DFT results

DFT (PBEsol) run on Mg₂Ir₂Ga (P4/mbm, No. 127), neutral magnesium vacancy, 40-atom host supercell finished: density of states within about 0.4 eV of the Fermi level = 0.239 states/eV per atom
HSE06 hybrid DFT run on GdIrIn (P31m, No. 157), manganese incorporated on the iridium sublattice (next to 6 Gd and 3 In), 1 out of 9 finished: density of states within about 0.4 eV of the Fermi level = 0.543 states/eV per atom, spin polarisation near the Fermi level = 5.84 %, net spin moment of the cell = 70.2 μB, largest spin moment on one atom = 7.152 μB
DFT (PBEsol) run on In3AlAs4 (R-3m), Sn substituting for In (site 2 of 2), 1 in 12 finished: density of states within about 0.4 eV of the Fermi level = 0.454 states/eV per atom
rMS-RPBEl run on L12 TiIr₃ finished: density of states within about 0.4 eV of the Fermi level = 0.700 states/eV per atom
rMS-RPBEl run on La₂Pt₆PdB (R3̄m, No. 166), yttrium incorporated on the lanthanum sublattice, 1 out of 8 finished: density of states within about 0.4 eV of the Fermi level = 0.531 states/eV per atom
r2SCAN meta-GGA run on Ca₃TaNb₃N₈ (R3̄m, No. 166), phosphorus incorporated on the nitrogen sublattice (3-fold site), doped with 6.25% phosphorus finished: density of states within about 0.4 eV of the Fermi level = 0.259 states/eV per atom
PBEsol+SOC run on FeCo₅Al₆ (Cmmm, No. 65) finished: density of states within about 0.4 eV of the Fermi level = 0.433 states/eV per atom
r2SCAN meta-GGA run on ScRh₂Pt (P4/mmm, No. 123), titanium incorporated on the scandium sublattice, 1 out of 8 finished: density of states within about 0.4 eV of the Fermi level = 0.800 states/eV per atom
DFT (PBEsol) run on ScRhCuSi2 (I-4m2), neutral Si-on-Rh antisite, 25-atom cell finished: density of states within about 0.4 eV of the Fermi level = 0.465 states/eV per atom
HSE06 hybrid DFT run on Mg₁₄InSn (P4/mmm, No. 123), neutral nitrogen in an interstitial position, 32-atom host supercell finished: density of states within about 0.4 eV of the Fermi level = 0.347 states/eV per atom
r2SCAN meta-GGA run on MgRhCuSn (F4̄3m, No. 216), indium incorporated on the tin sublattice, doped with 25% indium (remark: doubtful) finished: density of states within about 0.4 eV of the Fermi level = 0.372 states/eV per atom
TM run on Hf₂TiCu₄Si₄ (C2/m, No. 12), neutral silicon vacancy (next to 6 Cu, 2 Hf and 1 Ti), 33-atom host supercell finished: density of states within about 0.4 eV of the Fermi level = 0.469 states/eV per atom
DFT-LDA run on CaMg₆In₄ (P6̄m2, No. 187), zinc incorporated on the indium sublattice (6-fold site), 1 out of 12 finished: density of states within about 0.4 eV of the Fermi level = 0.343 states/eV per atom
r2SCAN meta-GGA run on Ca3PdGa3Ge2 (P31m), Al substituting for Ge, 1 in 6 finished: density of states within about 0.4 eV of the Fermi level = 0.360 states/eV per atom
rVV10 run on Sn₅Te₇ (P3̄m1, No. 164), bismuth incorporated on the tin sublattice (site 2 of 3), 1 out of 15 finished: density of states within about 0.4 eV of the Fermi level = 0.587 states/eV per atom
DFT (PBEsol) run on CuAgB2F10 (P4) finished: density of states within about 0.4 eV of the Fermi level = 0.332 states/eV per atom, spin polarisation near the Fermi level = -51.20 %, largest spin moment on one atom = 0.719 μB
DFT-LDA run on V₂WGe₆ (C222, No. 21) finished: density of states within about 0.4 eV of the Fermi level = 0.472 states/eV per atom
r2SCAN+SOC run on MoRh6Sn (P4/mmm), Ge substituting for Sn, 1 in 4 finished: density of states within about 0.4 eV of the Fermi level = 0.664 states/eV per atom
DFT (PBEsol) run on TiNb₃Mo₄ (Pmmm, No. 47), hafnium incorporated on the niobium sublattice (site 1 of 2), doped with 8.33% hafnium finished: density of states within about 0.4 eV of the Fermi level = 0.976 states/eV per atom
OFR2 run on TiNiAg (I4mm, No. 107), gold incorporated on the nickel sublattice, 1 out of 9 finished: density of states within about 0.4 eV of the Fermi level = 0.499 states/eV per atom
DFT (PBEsol) run on CaRuBi₂O₈ (P2/m, No. 10) finished: density of states within about 0.4 eV of the Fermi level = 0.440 states/eV per atom
HSE06 hybrid DFT run on antiperovskite La3InO (Pm-3m) finished: density of states within about 0.4 eV of the Fermi level = 0.509 states/eV per atom
rev-vdW-DF2 run on ordered HfS₀.₆SeTe₀.₄ (P3m1, No. 156) finished: density of states within about 0.4 eV of the Fermi level = 0.229 states/eV per atom
r2SCAN meta-GGA run on Hf3Zr4N7 (C2/m), neutral C interstitial, 42-atom cell finished: density of states within about 0.4 eV of the Fermi level = 0.287 states/eV per atom
BLYP run on Co₂Pd (I4/mmm, No. 139), copper incorporated on the palladium sublattice, doped with 20% copper finished: density of states within about 0.4 eV of the Fermi level = 0.946 states/eV per atom, spin polarisation near the Fermi level = -65.61 %, net spin moment of the cell = 18.16 μB, largest spin moment on one atom = 1.767 μB
BEEF-vdW run on SrGa₆ (P4/mmm, No. 123), neutral hydrogen in an interstitial position, 28-atom host supercell finished: density of states within about 0.4 eV of the Fermi level = 0.313 states/eV per atom
DFT (PBEsol) run on Ca₂Pt₃PdGe₄ (C222, No. 21) finished: density of states within about 0.4 eV of the Fermi level = 0.477 states/eV per atom
HSE06 hybrid DFT run on RhNiCu2Al4 (C2) finished: density of states within about 0.4 eV of the Fermi level = 0.249 states/eV per atom
HSE06 hybrid DFT run on HfPt9Zn2 (P4/mmm) finished: density of states within about 0.4 eV of the Fermi level = 0.532 states/eV per atom
HSE06 hybrid DFT run on U₂RhSi₃ (P6/mmm, No. 191), neutral rhodium antisite on the uranium site (next to 12 Si), 36-atom host supercell finished: density of states within about 0.4 eV of the Fermi level = 0.495 states/eV per atom, spin polarisation near the Fermi level = 11.12 %, net spin moment of the cell = 22 μB, largest spin moment on one atom = 2.087 μB
DFT (PBEsol) run on Pt₅NiGeSi₂ (C2, No. 5) finished: density of states within about 0.4 eV of the Fermi level = 0.328 states/eV per atom
DFT (PBEsol) run on La3CSb (P63/mmc), Bi substituting for Sb, 1 in 6 finished: density of states within about 0.4 eV of the Fermi level = 0.800 states/eV per atom